Task: estimate the DFT-HSE06 result for Cu$_{6}$Co$_{3}$TiZr$_{2}$ (space group #63) (remark: doubtful: it includes the strain energy of another functional's geometry).
Answer: E − E(Fmmm ordering) -1.428 meV/atom

Q: What does vdW-DF3-opt1 give for AgCu$_{3}$O$_{4}$ (space group #47) (remark: doubtful: it includes the strain energy of another functional's geometry)?
A: The E − E(Fmmm ordering) is 24.48 meV/atom.

Task: estimate the DFT-HSE06 result for In2Au4SbBi (space group F222) (remark: doubtful: it includes the strain energy of another functional's geometry).
Answer: E − E(Fmmm ordering) 6.334 meV/atom

Task: estimate the DFT-HSE06 result for NiCu$_{3}$Ru$_{2}$W$_{2}$ (space group #8) (remark: doubtful: it includes the strain energy of another functional's geometry).
Answer: E − E(Fmmm ordering) -1.131 meV/atom

Q: What does WC give for Ag$_{2}$Ir$_{2}$Ca$_{3}$SrN$_{2}$ (space group #51) (remark: doubtful: it includes the strain energy of another functional's geometry)?
A: The E − E(Fmmm ordering) is -5.337 meV/atom.